DFT results

Ir_Ni in a-Ni₅₀Ta₅₀, mean over sites by DFT (r2SCAN) (remark: not checked against measurements; a learned potential made the glass; only 2 sites gave a value; sites were chosen for an easy hop of the host's atom) => defect-pair binding energy with a neighbouring V_Ni (positive: attractive, negative: repulsive) 0.31 eV, jump barrier into an adjacent nickel vacancy 1.80 eV
Rh_Ni in a-Ni₅₀Ta₅₀, mean over sites by RPBE on r2SCAN geometries (remark: not checked against measurements; a learned potential made the glass; only 2 sites gave a value; sites were chosen for an easy hop of the host's atom) => defect-pair binding energy with a neighbouring V_Ni (positive: attractive, negative: repulsive) 0.22 eV, jump barrier into an adjacent nickel vacancy 1.37 eV
Al_Ni in a-Ni₅₀Zr₅₀, mean over sites by DFT (r2SCAN) (remark: not checked against measurements; a learned potential made the glass; some hops differ from the host atom's; only 2 sites gave a value; sites were chosen for an easy hop of the host's atom) => defect-pair binding energy with a neighbouring V_Ni (positive: attractive, negative: repulsive) 0.26 eV
Cu_Ni in a-Ni₅₀Ta₅₀, mean over sites by RPBE on r2SCAN geometries (remark: not checked against measurements; a learned potential made the glass; only 2 sites gave a value; sites were chosen for an easy hop of the host's atom) => defect-pair binding energy with a neighbouring V_Ni (positive: attractive, negative: repulsive) -0.08 eV, jump barrier into an adjacent nickel vacancy 1.29 eV
Cu_Ni in a-Ni₅₀Zr₅₀, mean over sites by PBEsol on r2SCAN geometries (remark: not checked against measurements; a learned potential made the glass; only 1 site gave a value; sites were chosen for an easy hop of the host's atom) => defect-pair binding energy with a neighbouring V_Ni (positive: attractive, negative: repulsive) -0.02 eV, jump barrier into an adjacent nickel vacancy 0.55 eV
Al_Ni in a-Zr₆₁Ni₃₉, mean over sites by DFT (r2SCAN) (remark: not checked against measurements; a learned potential made the glass; some hops differ from the host atom's; only 2 sites gave a value; sites were chosen for an easy hop of the host's atom) => defect-pair binding energy with a neighbouring V_Ni (positive: attractive, negative: repulsive) -0.16 eV
Ru on Ni's site in amorphous Ni60Nb40, mean over sites by RPBE on r2SCAN geometries (remark: not checked against measurements; a learned potential made the glass; only 2 sites gave a value; sites were chosen for an easy hop of the host's atom) => defect-pair binding energy with a neighbouring V_Ni (positive: attractive, negative: repulsive) 0.10 eV, jump barrier into an adjacent nickel vacancy 0.23 eV